compound	case	functional	E_surf [J/m2]
B2 NiAl	(110) face, t_film = 12.3 Å	MEAM (force field)	1.65